Crystal; Symmetry; System; Theory; Remark; ΔE_sub [eV]
eta-Ti4Cu2O; -; substitutional nickel on the copper site (Ni_Cu), substitution level 1/8; HSE06; -; -0.9
mercury chromium selenide (HgCr2Se4); I41/amd, #141; substitutional aluminum on the mercury site (Al_Hg), substitution level 1/4; HSE06; -; -0.9
KNaSr2Cl6; R3; substitutional Rb impurity at the K site, 1 in every 4 substituted; r2SCAN; -; 0.1
Sc3RuAl3Sn2; P-62m, #189; substitutional tungsten on the scandium site (W_Sc), substitution level 1/9; r2SCAN+SOC; doubtful: it includes the strain energy of another functional's geometry; 3.6
TiNbMo; P3m1, #156; substitutional manganese on the molybdenum site (Mn_Mo), substitution level 1/9; vdW-DF2; doubtful: it includes the strain energy of another functional's geometry; 0.2
Cu2ZnGeTe4; I-42m, #121; substitutional platinum on the copper site (Pt_Cu), substitution level 1/10; LDA; doubtful: it includes the strain energy of another functional's geometry; 0.6
Pt3Se4Te2; R3, #146; substitutional arsenic on the tellurium site (As_Te) (site 2 of 2), substitution level 1/8; LDA; doubtful: it includes the strain energy of another functional's geometry; 0.0
KRuO3; R-3m; Fe substituting for Ru, 1 in 8; HSE06; doubtful: the cells may be in different spin or electronic states, so their differences needn't come from the stated change; -1.2
Mg2RuCoSb2; C2/c, #15; substitutional copper on the cobalt site (Cu_Co), substitution level 1/4; PET-OMat-S (machine-learned potential); -; 0.3
B2 IrAl; -; substitutional titanium on the aluminum site (Ti_Al), substitution level 1/16; PBEsol; -; 0.2
Y2Pd6B; Fm-3m, #225; substitutional zinc on the palladium site (Zn_Pd), substitution level 1/24; HSE06; doubtful: it includes the strain energy of another functional's geometry; 1.6
Y2HfO5; C2/c; Nb substituting for Hf, 1 in 4; r2SCAN+D3(BJ); -; 3.3
D022 niobium trialuminide; -; substitutional cobalt on the aluminum site (Co_Al) (site 2 of 2), substitution level 1/27; PBEsol; -; 1.1
chalcopyrite-type zinc silicon phosphide; -; substitutional magnesium on the silicon site (Mg_Si), substitution level 1/10; r2SCAN+rVV10; -; 1.8
YRh2NiB; P2/m, #10; substitutional manganese on the nickel site (Mn_Ni), substitution level 1/6; PBEsol; -; 1.0
In2Bi2Se5; P-3m1, #164; substitutional lead on the indium site (Pb_In), substitution level 1/14; r2SCAN+D3(BJ); doubtful: it includes the strain energy of another functional's geometry; -0.2